Zr5Ge3N (P6_3/mcm), Hf substituting for Zr (8-fold site), x_Hf = 5%
functional: MS0
DOS within ~0.4 eV of EF: 0.432 states/eV per atom

SrV4O10 (P-1), Pt substituting for vanadium (site 3 of 4), 1 out of 8
functional: HSE
theoretical HOMO-LUMO gap: 1.823 eV
total spin magnetic moment of the cell: 3 Bohr magnetons
largest atomic spin magnetic moment: 0.759 Bohr magnetons

Cs2CaI4(1 0 0) surface (I4/mmm), 15.1 Å thin film
functional: rev-vdW-DF2
remark: doubtful: it includes the strain energy of another functional's geometry
surface energy σ: 0.18 J/m^2

CrSCl (P3m1), sheet, 2 layers
functional: r2SCAN+rVV10
theoretical energy band gap: 1.38 eV

NiZnGeO4 (Cmcm), F substituting for O (3-fold site), x_F = 12.5%
functional: PBEsol+DMFT
remark: not the ground state
largest screened d-shell local moment in the paramagnetic phase: 1.903 Bohr magnetons
largest instantaneous d-shell moment m_inst: 1.930 Bohr magnetons

ordered W1.5Mo1.5Ni (P4mm), neutral Ni vacancy (next to 8 Mo and 4 W), 32 atoms/cell
functional: r²SCAN
DOS within ~0.4 eV of EF: 0.849 states/eV per atom

Mn2SCl2 (C2/m)
functional: r2SCAN+rVV10
a-axis length: 6.305 Å
unit-cell parameter b: 3.655 Å
lattice parameter c: 8.786 Å

Co2AuSi4 (R-3m), Ge substituting for Si (10-fold site), 1 out of 16
functional: HSE
energy of substitution: 0.77 eV

LiRuO3 (R-3c)
functional: GGA-PBEsol
elastic tensor component C33: 232.7 GPa
elastic tensor component C44: 96.05 GPa
ν_VRH: 0.291
speed of sound (longitudinal, polycrystalline): 7.397 km/s
shear sound speed (polycrystalline): 4.018 km/s
θD from elastic constants: 629.3 K

ordered TaW0.5Mo0.5 (P4mm)
functional: GGA-PBEsol
remark: without LO-TO splitting
highest optical phonon frequency at Γ: 249 cm⁻¹

MnCr2TaO8, slab cut parallel to the (010) plane, thickness t ≈ 10 Å (ordered-cell indices)
functional: GGA-PBEsol
remark: not the ground state
a-axis length: 5.869 Å
unit-cell parameter b: 6.365 Å
average nearest-neighbour interatomic distance: 1.878 Å
thickness d from the bottommost to the topmost atom: 8.854 Å

CaPtPdAl2 (P4/nmm)
functional: LAK
DOS within ~0.4 eV of EF: 0.456 states/eV per atom

Sr5Tl3 (Fmmm), neutral Tl vacancy (site 1 of 3), 32-atom cell, Tl-rich
functional: HSE
remark: doubtful: it includes the strain energy of another functional's geometry
E_form: 1.32 eV

LiZrRhSn (F-43m), Ni substituting for Rh, 1 out of 8
functional: SevenNet-0 (machine-learned potential)
energy of substitution: 0.54 eV

6R-TaSe2, Pt substituting for Ta (site 1 of 2), 1 out of 8
functional: HSE06+D3(BJ)
remark: doubtful: it includes the strain energy of another functional's geometry
energy of substitution: 2.13 eV

Ga3NP2(1 0 0) surface (I-4m2), 5.5 Å thin film
functional: PET-OMat-S (machine-learned potential)
surface energy σ: 0.83 J/m^2